Formula; Symmetry; Case; Method; Median of the energy distribution of optical transitions [eV]
Ba2GeS3; C2/c; -; SOGGA; 4.366
ScB3N4; P-43m; P-42m-ordered; HSE06; 10.41